Task: estimate the PET-MAD-S 1.6 (machine-learned potential) result for the Ru-Bi-Pb compound Ru$_{4}$Bi$_{7}$Pb [Cm].
Answer: θ$_{D}$^el 250.2 K

Q: What does r²SCAN give for vanadium tungsten silicide (V$_{2}$WSi$_{6}$) [C222]?
A: The density of electronic states g(E) within roughly 0.4 eV on either side of the Fermi level is 0.390 states/eV per atom.

Q: What does r²SCAN give for an In$_{Si}$ center in titanium iridium cobalt silicide (TiIrCoSi) [F$\bar{4}$3m] (1/8 substitution) (remark: not the ground state)?
A: The substitution energy E$_{sub}$ is 1.3 eV.

Q: What does PBEsol give for BaHfS3 [R-3c] (remark: without LO-TO splitting)?
A: The highest phonon wavenumber at q = 0 (without LO–TO splitting) is 443 cm⁻¹.

Task: estimate the TM result for a Cu$_{Al}$ center in Ti$_{3}$Al (trititanium aluminide) [P6$_{3}$/mmc] (1/12 substitution) (remark: doubtful: the moment doesn't fit the electron count, so bands are partly filled on this k-mesh).
Answer: cell spin magnetic moment 1.672 μ_B and max. atomic spin moment m$_{s}$ 0.115 μ_B

Task: estimate the HSE06 result for the (110) surface plane of Ti-Ta-Mn compound Ti$_{2}$TaMn [P4/mmm] (16.8 Å thick).
Answer: electron work function 4.5 eV

Task: estimate the vdW-DF2 result for the (110) surface plane of Hf-V-Pt compound Hf$_{2}$VPt [P4/mmm] (6.9 Å thick).
Answer: density of electronic states g(E) within roughly 0.2 eV on either side of the Fermi level 1.292 states/eV per atom, spin polarization near the Fermi level -16.29 % and max. atomic spin moment m$_{s}$ 1.756 μ_B

Task: estimate the TPSS result for a two-dimensional crystal of GeSe (germanium selenide) [R$\bar{3}$m] (4 ML).
Answer: electron effective mass m* 0.26 m_e